DFT results

With HSE12s, we obtain for Ti4N3O (space group Cmmm) (on the lattice of Ti4C3O) an average DOS within approximately ±0.2 eV of the Fermi level of 0.299 states/eV per atom.
With hybrid DFT (HSE06), we obtain for intermetallic TaRu4Au (space group #216) an average DOS within approximately ±0.2 eV of the Fermi level of 0.959 states/eV per atom.
Calculations on PbCdSe2 (lead cadmium selenide) (space group #123) (fixed PbHgSe2 cell) with DFT-PBEsol yield an average DOS within approximately ±0.2 eV of the Fermi level of 0.347 states/eV per atom.
In experiments on unstrained VPt3 (phase not stated), the ordered moment is 1 μB (for V, 1.7 K, atomically ordered). Calculations on D022 VPt3 (+2.4% equibiaxial strain in (001)) with WC yield an average DOS within approximately ±0.2 eV of the Fermi level of 0.955 states/eV per atom, an average band velocity magnitude at EF of 2.826 10⁵ m/s, a spin polarization near the Fermi level of 21.73 % and a maximum site-projected spin moment of 0.326 μB.
With r²SCAN+rVV10, we obtain for intermetallic Co2Pt (space group #63) (under uniaxial strain of -3.6% in the [100] direction, other dimensions fixed) an average DOS within approximately ±0.2 eV of the Fermi level of 0.611 states/eV per atom, a spin polarization near the Fermi level of -60.39 %, a maximum site-projected spin moment of 1.980 μB, a μ_orb of the most magnetic element of 0.045 μB, an E(ε) − E(0) of 18.37 meV/atom and an applied uniaxial stress (σ > 0 for tension) of -14.10 GPa.
Calculations on Sn4GeSiC2 (space group Pm) (at 8 GPa) with SCAN yield an average DOS within approximately ±0.2 eV of the Fermi level of 0.212 states/eV per atom.
Calculations on ScCo2Ga4 (space group R-3m) (on the lattice of ScIr2Ga4) with rVV10 yield an average DOS within approximately ±0.2 eV of the Fermi level of 0.708 states/eV per atom.
With DFT-PBEsol, we obtain for Ti4CoPd (space group P4/mmm) an average DOS within approximately ±0.2 eV of the Fermi level of 0.782 states/eV per atom, a spin polarization near the Fermi level of 2.93 %, a modulus of rigidity (Hill average) of 58.79 GPa, a Hill-averaged Young's modulus of 156.8 GPa, an elastic tensor component C11 of 236.4 GPa and an elastic tensor component C12 of 102.5 GPa.
Calculations on Pt2Ni (space group Cmcm) (on the lattice of Ir2Ni) with BLYP yield an average DOS within approximately ±0.2 eV of the Fermi level of 1.433 states/eV per atom, a spin polarization near the Fermi level of -40.40 % and a maximum site-projected spin moment of 0.663 μB.
Calculations on rock-salt titanium carbide (space group #225) (-1% uniaxial strain parallel to [110]) with DFT-PBEsol yield an average DOS within approximately ±0.2 eV of the Fermi level of 0.149 states/eV per atom, an E(ε) − E(0) of 1.365 meV/atom, an applied uniaxial stress (σ > 0 for tension) of -4.426 GPa and an average band velocity magnitude at EF of 5.538 10⁵ m/s.
With SCAN+rVV10, we obtain for NiAuIn (space group Imma) an average DOS within approximately ±0.2 eV of the Fermi level of 0.455 states/eV per atom.
With HSE06+D3(BJ), we obtain for ZrSeTe (space group #11) (under 8 GPa) an average DOS within approximately ±0.2 eV of the Fermi level of 0.150 states/eV per atom.
Calculations on LaAgN (space group P4/nmm) with DFT (r2SCAN) yield an average DOS within approximately ±0.2 eV of the Fermi level of 0.623 states/eV per atom.
Calculations on intermetallic Cr3Ru7 (space group #12) with hybrid DFT (HSE06) yield an average DOS within approximately ±0.2 eV of the Fermi level of 0.781 states/eV per atom.
Calculations on Nb6NiCu (space group Pm-3) with HISS+SOC yield an average DOS within approximately ±0.2 eV of the Fermi level of 0.987 states/eV per atom.
With DFT-PBEsol, we obtain for intermetallic IrPd8 (space group #139) (fixed IrFe8 cell) an average DOS within approximately ±0.2 eV of the Fermi level of 1.290 states/eV per atom.